First-principles data

gaseous TiF(NH3)⁺, cation of: amminefluorotitanium by ωB97M-V//ωB97X-D3(BJ) => ground-state 2S + 1 value 3
gaseous Mo(CO)5(thf), thf: tetrahydrofuran by ωB97M-V//PBE0-D3(BJ) => spin multiplicity of the lowest-energy spin state 1
gaseous AlCl2(NH3)⁻, in loosely held pieces, anion of: amminedichloroaluminium by ωB97M-V//ωB97X-D3(BJ) => ground-state 2S + 1 value 1
gaseous MoCl5(OMe2) by ωB97M-V//PBE0-D3(BJ) => spin multiplicity of the lowest-energy spin state 2
gaseous PtF4⁺, cation of: platinum tetrafluoride by ωB97M-V//ωB97X-D3(BJ) => ground-state 2S + 1 value 4
gaseous VCl3(NMe2)⁻, anion of: trichloro(dimethylamido)vanadium by ωB97M-V//ωB97X-D3(BJ) => ground-state 2S + 1 value 3
gaseous CoI(CO)⁻, anion of: carbonyliodocobalt by ωB97M-V//ωB97X-D3(BJ) (remark: spin-contaminated) => ground-state 2S + 1 value 2
gaseous Ni(allyl)⁺, cation of: (allyl)nickel by ωB97M-V//ωB97X-D3(BJ) => ground-state 2S + 1 value 1
gaseous IrF(NH2), name: amidofluoroiridium by ωB97M-V//ωB97X-D3(BJ) (remark: a ground state's spin is unsure) => ground-state 2S + 1 value 2
gaseous TiMeCl2⁻, anion of: dichloro(methyl)titanium by ωB97M-V//ωB97X-D3(BJ) => ground-state 2S + 1 value 3
gaseous RuCpCl, name: chloro(cyclopentadienyl)ruthenium by ωB97M-V//ωB97X-D3(BJ) => ground-state 2S + 1 value 1
gaseous SiHI2 by ωB97M-V//ωB97X-D3(BJ) => 2S + 1 of the lowest-energy spin state 2
gaseous W(CO)5⁺, cation of: pentacarbonyltungsten by ωB97M-V//ωB97X-D3(BJ) => ground-state 2S + 1 value 2
gaseous Pb(OtBu)2 by ωB97M-V//PBE0-D3(BJ) => spin multiplicity of the lowest-energy spin state 1
gaseous Sc(OMe)⁻, anion of: methoxoscandium by ωB97M-V//ωB97X-D3(BJ) => ground-state 2S + 1 value 2
gaseous IrF4⁻, anion of: iridium tetrafluoride by ωB97M-V//ωB97X-D3(BJ) => ground-state 2S + 1 value 3
gaseous MoCl3⁺, cation of: molybdenum trichloride by ωB97M-V//ωB97X-D3(BJ) => ground-state 2S + 1 value 3
gaseous Co(tmeda)⁻, in loosely held pieces, anion of: (tetramethylethylenediamine)cobalt by ωB97M-V//ωB97X-D3(BJ) => ground-state 2S + 1 value 3
gaseous Nb(O)Me⁺, cation of: methyloxoniobium by ωB97M-V//ωB97X-D3(BJ) => ground-state 2S + 1 value 2
gaseous Sb(OEt)⁺, cation of: ethoxoantimony by ωB97M-V//ωB97X-D3(BJ) => ground-state 2S + 1 value 2
gaseous NHEt⁺, rearranged, cation of: ethylaminyl radical by ωB97M-V//ωB97X-D3(BJ) => ground-state 2S + 1 value 1
gaseous Pd(dmamp)2, dmamp: 1-dimethylamino-2-methyl-2-propoxo by ωB97M-V//PBE0-D3(BJ) => spin multiplicity of the lowest-energy spin state 1
gaseous Mo(CO)2⁻, anion of: dicarbonylmolybdenum by ωB97M-V//ωB97X-D3(BJ) => ground-state 2S + 1 value 2
gaseous IrI4⁺, cation of: iridium tetraiodide by ωB97M-V//ωB97X-D3(BJ) => ground-state 2S + 1 value 1
gaseous HfF3 by ωB97M-V//PBE0-D3(BJ) => spin multiplicity of the lowest-energy spin state 2
gaseous Bi(SiH3)2⁺, cation of: bis(silyl)bismuth by ωB97M-V//ωB97X-D3(BJ) => ground-state 2S + 1 value 1
gaseous W(OMe)⁺, cation of: methoxotungsten by ωB97M-V//ωB97X-D3(BJ) => ground-state 2S + 1 value 5
gaseous RuBr, name: ruthenium monobromide by ωB97M-V//ωB97X-D3(BJ) => ground-state 2S + 1 value 4
gaseous Mo(allyl)(CO)2⁻, anion of: (allyl)dicarbonylmolybdenum by ωB97M-V//ωB97X-D3(BJ) => ground-state 2S + 1 value 1
gaseous IrOF, name: fluorooxoiridium by ωB97M-V//ωB97X-D3(BJ) => ground-state 2S + 1 value 1
gaseous TaCl3I⁻, anion of: trichloroiodotantalum by ωB97M-V//ωB97X-D3(BJ) => ground-state 2S + 1 value 3
gaseous VMe3⁻, anion of: trimethylvanadium by ωB97M-V//ωB97X-D3(BJ) => ground-state 2S + 1 value 4